At the M06-SX level, Ir on the Ti site in BaTiO3 (space group Amm2) (25% Ir substitution) shows a theoretical widest band gap in the vicinity of the Fermi level of 1.407 eV, a theoretical gap between the highest occupied and lowest unoccupied levels of 1.356 eV, a net μ_spin per cell of 1 Bohr magnetons and a highest spin magnetic moment among all atomic sites of 0.697 Bohr magnetons. In experiments on BaTiO3 (perovskite), the band gap is 3.2 eV (approximate, undoped).
At the HSE03 level, Zr2In (space group C2/m) shows a theoretical E_gap of 0.00 eV.
At the DFT (PBEsol) level, a (001) slab of KAuCl4 (space group P2_1/c) (18.1 Å slab) shows a theoretical direct band gap of 1.458 eV.
According to DFT (PBEsol), P substituting for S in FrNa2AsS4 (space group I-42m) (1 in 16) has a ΔE_sub of 2.41 eV.
At the DFT (PBEsol) level, ErAu4 (space group I4/m) shows a volume per atom of 18.5 Å^3/atom.
At the HSE06 hybrid DFT level, P on the Li site in Li2O (space group Fm-3m) (sublattice concentration 1/32) shows a theoretical widest band gap in the vicinity of the Fermi level of 2.821 eV and a theoretical gap between the highest occupied and lowest unoccupied levels of 2.821 eV. In the lab, undoped Li2O (Fm-3m) shows a band gap of 8.0 eV (single crystal).
At the r2SCAN meta-GGA level, a (110)-oriented slab of SrCaAuAg (thickness ~8 Å, Hg replacing the outermost Ag atoms) shows a theoretical E_gap of 0.00 eV.
At the HSE06 hybrid DFT level, a (110) slab of SrSn4 (space group Cmcm) (9.1 Å slab) shows a N(E) within ~0.2 eV of E_F of 0.431 states/eV per atom.
According to r2SCAN meta-GGA, the neutral Au vacancy (next to 12 Au) in PtAu7 (space group Fm-3m) (supercell of 32 atoms, under platinum-rich conditions) has a formation energy E_f of 0.44 eV.
At the DFT-LDA level, the neutral Ge vacancy in GeSi5 (space group P2) (supercell of 48 atoms) shows a theoretical gap between the highest occupied and lowest unoccupied levels of 0.000 eV.
According to mBEEF, As on the Al site in MAX-phase Ti2AlN (sublattice concentration 1/8) has a N(E) within ~0.4 eV of E_F of 0.415 states/eV per atom.
At the DFT (PBEsol) level, a (100) slab of YNi4Sn6 (space group I-42m) (10.1 Å slab) shows a theoretical E_gap of 0.00 eV.